{"compound": "Ru4GeSi", "space_group": "P-6m2", "system": "at 2 GPa", "method": "MACE-MPA-0 (machine-learned potential)", "volume [Å³/atom]": 13.6}
{"compound": "B3SbP2", "space_group": "Cc, monoclinic", "method": "revTPSS", "mean electron effective mass [m_e]": 0.29}
{"compound": "ordered Mg0.5Zn0.5O", "space_group": "R3m, rhombohedral", "system": "-1.2% axial strain in the [11-20] direction", "method": "PBE", "volume [Å³/atom]": 12.2}
{"compound": "GaTe", "system": "ultrathin sheet", "method": "LDA", "remark": "without LO-TO splitting", "highest zone-center phonon frequency [cm-1]": 295}
{"compound": "RuCu9Al2", "space_group": "P-3m1, trigonal", "method": "LDA", "remark": "doubtful: it includes the strain energy of another functional's geometry", "formation energy [eV/atom]": 0.00}
{"compound": "TiMoSi2", "space_group": "Pmm2, orthorhombic", "system": "under biaxial strain of +0.75% in the (001) plane", "method": "r²SCAN", "density of states within about 0.2 eV of the Fermi level [states/eV per atom]": 0.415, "mean Fermi velocity [10⁵ m/s]": 5.770, "energy relative to the unstrained cell [meV/atom]": 1.516, "mean in-plane stress, positive in tension [GPa]": 2.387}
{"compound": "AgVTe2", "space_group": "R-3m, rhombohedral", "system": "with the lattice vectors of AgSbTe2", "method": "PBEsol", "mean distance to the nearest neighbour [Å]": 2.945, "mean distance from the V site to its 6 nearest neighbours [Å]": 2.887}
{"compound": "Sc2NbVAl4Sb4", "space_group": "C222", "method": "PBEsol", "density of states within about 0.4 eV of the Fermi level [states/eV per atom]": 0.541}
{"compound": "TiTaNbC3", "space_group": "P-3m1, trigonal", "system": "ordered P-3m1 structure with 0% unlike-atom pairs", "method": "PBE", "density of states within about 0.4 eV of the Fermi level [states/eV per atom]": 0.303}
{"compound": "Sr2RuNbO6", "space_group": "I4/m", "system": "-1% uniaxial strain along [110]", "method": "MACE-MPA-0 (machine-learned potential)", "energy relative to the unstrained cell [meV/atom]": 0.704, "uniaxial stress, positive in tension [GPa]": -1.757}
{"compound": "La2LuAl3O9", "space_group": "Cmmm, orthorhombic", "method": "HSE06@PBE", "calculated smallest direct gap [eV]": 5.351}
{"compound": "ScSbSe2Te", "system": "ultrathin sheet, strained +1% along both in-plane axes", "method": "LDA", "lowest optical phonon at the zone centre (negative if imaginary) [cm⁻¹]": 52.26}
{"compound": "MnFePt3Ni3", "space_group": "P-4m2, tetragonal", "system": "(001) biaxial strain, ε∥ = +3%, ε⊥ = 0", "method": "PBE", "net magnetic moment [μB/atom]": 1.27}
{"compound": "GaAl2N3", "space_group": "P3m1", "system": "+0.5% biaxial strain in the (0001) plane", "method": "PET-OMAD-S (machine-learned potential)", "energy relative to the unstrained cell [meV/atom]": 0.724, "mean in-plane stress, positive in tension [GPa]": 2.118}
{"compound": "orthorhombic Ba2SmCu3O7", "method": "PBEsol", "longest distance from Sm to its first shell of neighbours [Å]": 2.419}
{"compound": "GePbCSn", "space_group": "P3m1, trigonal", "method": "r²SCAN", "remark": "doubtful: it includes the strain energy of another functional's geometry", "formation energy [eV/atom]": 0.75}
{"compound": "NbPtSe4", "space_group": "P2/m, monoclinic", "method": "PBE", "remark": "doubtful: it includes the strain energy of another functional's geometry", "formation energy [eV/atom]": -0.45}
{"compound": "PbB2SiO6", "space_group": "R-3, rhombohedral", "method": "PBEsol", "remark": "doubtful", "hole mass (harmonic mean over directions) [m_e]": 1.469}
{"compound": "KMgYN2", "space_group": "P-4m2, tetragonal", "method": "PBEsol", "hole mass (harmonic mean over directions) [m_e]": 2.391, "shear modulus (Hill average) [GPa]": 17.85, "Young's modulus (Hill average) [GPa]": 46.78, "elastic constant C11 [GPa]": 102.2, "elastic constant C12 [GPa]": 62.28}
{"compound": "K3BiCl6", "space_group": "Fm-3m", "method": "WC", "calculated band gap [eV]": 3.91}
{"compound": "ordered W0.75Mo0.25S1.5Se0.5", "space_group": "Imm2, orthorhombic", "system": "under biaxial strain of +1% in the (010) plane", "method": "PBE+D3(BJ)", "hole mass (harmonic mean over directions) [m_e]": 0.676, "energy relative to the unstrained cell [meV/atom]": 2.898, "mean in-plane stress, positive in tension [GPa]": 2.681}
{"compound": "In3GaSe4", "system": "sheet, +1% biaxial strain in its plane", "method": "PBE", "remark": "doubtful", "electron affinity [eV]": 4.33}
{"compound": "BaSrHfPbO6", "space_group": "F-43m, cubic", "method": "PBE", "hole mass (harmonic mean over directions) [m_e]": 1.246}
{"compound": "ordered Ta0.5Nb0.5", "space_group": "P4/nmm, tetragonal", "system": "under biaxial strain of -1% in the (001) plane", "method": "PET-OMAD-S (machine-learned potential)", "energy relative to the unstrained cell [meV/atom]": 1.451, "mean in-plane stress, positive in tension [GPa]": -1.381}
{"compound": "BN", "system": "ultrathin sheet, strained +1.5% along both in-plane axes", "method": "PBEsol", "energy relative to the unstrained cell [meV/atom]": 12.29, "mean in-plane stress, positive in tension [N/m]": 5.055}
{"compound": "CdZn2SeTe2", "space_group": "Cm, monoclinic", "method": "Stillinger-Weber (force field)", "volume [Å³/atom]": 28.1}
{"compound": "ordered In0.5Ga0.25Al0.25As", "space_group": "Pm, monoclinic", "system": "under biaxial strain of +3% in the (100) plane", "method": "PBE", "longest distance from Al to its first shell of neighbours [Å]": 2.596, "strain normal to the (100) plane [%]": -1.306}
{"compound": "diamond cubic Si", "method": "r²SCAN", "remark": "doubtful: it includes the strain energy of another functional's geometry", "energy relative to the I-43m structure [meV/atom]": -108.2}
{"compound": "beta-Ge3N4", "system": "under biaxial strain of +1% in the (0001) plane", "method": "PBEsol", "calculated band gap [eV]": 1.86}
{"compound": "LiIrGa2", "space_group": "Fm-3m", "system": "+1.5% biaxial strain in the (001) plane", "method": "rSCAN", "density of states within about 0.2 eV of the Fermi level [states/eV per atom]": 0.358, "mean Fermi velocity [10⁵ m/s]": 8.630}
{"compound": "matlockite-type CaFCl", "method": "PBEsol", "remark": "without LO-TO splitting", "highest zone-center phonon frequency [cm-1]": 340}
{"compound": "rutile-type MgH2", "system": "under 16 GPa", "method": "PBE0", "calculated band gap [eV]": 5.70}